Calculated properties

crystal; space group; case; functional; remark; result
ordered Cd0.25Hg0.5Zn0.25Te; I-4, No. 82; ε_biax = -0.8% in the (001) plane; SOGGA; doubtful: the gap is so narrow that the bands may be crossed or inverted; calculated minimum direct band gap 0.070 eV
Pd-Pt compound PdPt5; C2/m, No. 12; uniaxial [010] strain of -0.75%; EAM (force field); -; "elastic strain energy 0.542 meV per atom; applied uniaxial stress (σ > 0 for tension) -1.528 GPa"